* ZB InP, substitutional Ir on the In site (Ir_In), site fraction 1/16: MS1 (remark: doubtful: the moment doesn't fit the electron count, so bands are partly filled on this k-mesh) cell spin magnetic moment 0.667 μ_B, largest local magnetic moment (spin contribution) 0.242 μ_B